Computed values

Crystal & Symmetry & Case & Theory & Result \\
\hline
Cu2HgGeTe2S2 & Fmm2 & - & PBEsol & formation enthalpy -0.18 eV atom⁻¹ \\
AsTe2 & P21 & neutral Te vacancy (site 1 of 4), 36-atom cell & HSE06+D3(BJ) & theoretical largest gap near E$_F$ 0.346 eV; theoretical HOMO-LUMO gap 0.346 eV \\